Simulation summary

Task: estimate the SevenNet-l3i5 (machine-learned potential) result for lithium scandate (LiScO₂) in #166.
Answer: elastic-constant Debye temperature TD 627.6 K